DFT results

[r²SCAN+U] Ti2CuO5 in No. 15: formation energy = -2.62 eV/atom